formula, space group, functional, remark, mixing enthalpy with respect to P2/m Ca4TeSI2 and P2/m Ca4TeSBr2 [meV atom⁻¹]
BrCa4ISTe, P2/m, LDA (VWN), doubtful: it includes the strain energy of another functional's geometry, 24.32